Computed values

1. InAlPSb [P21/m], (010) surface, 9.9 Å film: TASK density of states within about 0.2 eV of the Fermi level 0.276 states/eV per atom